Calculated properties

[r²SCAN] InTlS2 (R-3m) (remark: without LO-TO splitting): highest-frequency Γ mode without LO–TO splitting = 280 cm⁻¹
[r²SCAN+rVV10] Ba3As14 (P21/c) (remark: without LO-TO splitting): highest-frequency Γ mode without LO–TO splitting = 264 cm⁻¹
[r²SCAN] HfAgYS4 (Imma) (remark: without LO-TO splitting): highest-frequency Γ mode without LO–TO splitting = 349 cm⁻¹
[r²SCAN+rVV10] MnGeS3 (P21/c) (remark: without LO-TO splitting): highest-frequency Γ mode without LO–TO splitting = 445 cm⁻¹
[r²SCAN] K4Mo2O6S2·3H2O (C2/c) (remark: without LO-TO splitting): highest-frequency Γ mode without LO–TO splitting = 3558 cm⁻¹
[r²SCAN] HfCaO3 (P4mm) (remark: without LO-TO splitting): highest-frequency Γ mode without LO–TO splitting = 617 cm⁻¹
[r²SCAN+rVV10] (H3O)2C2O2N8 (C2/m) (remark: has imaginary modes; without LO-TO splitting): highest-frequency Γ mode without LO–TO splitting = 2925 cm⁻¹
[r²SCAN] skutterudite Co2Ge3S3 (R-3) (remark: without LO-TO splitting): highest-frequency Γ mode without LO–TO splitting = 384 cm⁻¹
[r²SCAN] GaBa2SbO6 (Fm-3m) (remark: without LO-TO splitting): highest-frequency Γ mode without LO–TO splitting = 720 cm⁻¹
[r²SCAN] Ru4Sc11 (Fm-3m) (remark: without LO-TO splitting): highest-frequency Γ mode without LO–TO splitting = 284 cm⁻¹
[r²SCAN] TiSr2O3F2 (P4/nmm) (remark: without LO-TO splitting): highest-frequency Γ mode without LO–TO splitting = 893 cm⁻¹
[r²SCAN] VAlSr2O6 (Fm-3m) (remark: without LO-TO splitting): highest-frequency Γ mode without LO–TO splitting = 813 cm⁻¹
[r²SCAN+U] clinopyroxene CoCaSi2O6 (remark: without LO-TO splitting): highest-frequency Γ mode without LO–TO splitting = 1049 cm⁻¹
[r²SCAN] Sr6CdHfB6O18 (R-3) (remark: without LO-TO splitting): highest-frequency Γ mode without LO–TO splitting = 1339 cm⁻¹
[r²SCAN+U] CrSbP2O8 (P2_1/m) (remark: without LO-TO splitting): highest-frequency Γ mode without LO–TO splitting = 1279 cm⁻¹
[r²SCAN] Bi4CaBaO8 (R3m) (remark: has imaginary modes; without LO-TO splitting): highest-frequency Γ mode without LO–TO splitting = 524 cm⁻¹
[r²SCAN] CaSnIrO6 (P-31c) (remark: without LO-TO splitting): highest-frequency Γ mode without LO–TO splitting = 704 cm⁻¹
[r²SCAN] MnMg3S4 (P2/c) (remark: without LO-TO splitting): highest-frequency Γ mode without LO–TO splitting = 335 cm⁻¹
[r²SCAN] RuSrTeO6 (P312) (remark: without LO-TO splitting): highest-frequency Γ mode without LO–TO splitting = 672 cm⁻¹
[r²SCAN+U] Ba3Fe2RhO9 (P-3m1) (remark: without LO-TO splitting): highest-frequency Γ mode without LO–TO splitting = 711 cm⁻¹
[r²SCAN] Sn2AuSr (Cmcm) (remark: has imaginary modes; without LO-TO splitting): highest-frequency Γ mode without LO–TO splitting = 190 cm⁻¹
[r²SCAN] TaSr2N3 (Cmc2_1) (remark: without LO-TO splitting): highest-frequency Γ mode without LO–TO splitting = 885 cm⁻¹
[r²SCAN+U] V3FeO8 (Cm) (remark: without LO-TO splitting): highest-frequency Γ mode without LO–TO splitting = 935 cm⁻¹
[r²SCAN+rVV10] ZnSrCl4 (I4_1/a) (remark: without LO-TO splitting): highest-frequency Γ mode without LO–TO splitting = 293 cm⁻¹